Compound  Symmetry  Case  Theory  Remark  E − E(P4/mmm order, 33% unlike pairs) [meV atom⁻¹]
tetragonal Ba2FeNbO6  I4/mmm  -  PBE+U  doubtful: it includes the strain energy of another functional's geometry  -47.97
tetragonal KLaTi2O6  P4/mmm  ordered, space group P4/mmm, 67% unlike pairs  DFT (LDA)  -  19.99